[AM05] trigonal ordered CdS0.5Se0.5(11-20) (P3m1), 4.2 Å thick film: computed Eg^dir = 2.521 eV